First-principles data

* amorphous In-Ga-Zn-O (In:Ga:Zn = 2:1:2), O atom (bonded to 3 In and 1 Ga; 3.45 Å from the defect) at interstitial H (charge -1; as a hydroxyl; nearest metals In at 2.6 Å, In at 2.6 Å, Zn at 2.7 Å, Zn at 2.8 Å and Zn at 3.0 Å): r2SCAN meta-GGA (remark: such values missed their lab check; a learned potential made the glass; it may ionize in a larger cell; metals trap two of the electrons, and in HSE06 such forms are almost never as stable as charge +1; includes a lasting rearrangement of the glass) quadrupole coupling C_Q of ¹⁷O 2.20 MHz, field-gradient asymmetry η 0.49